Computed values

We ran r²SCAN on Sc2GaP [Cmcm] and found that its bulk modulus is 88 GPa.
When TaPd6Te [P4/mmm] is calculated with r²SCAN, the bulk modulus is 157 GPa.
We ran r²SCAN+rVV10 on RbBPh4 (C24H20BRb) [I-42m] and found that its bulk modulus is 10 GPa.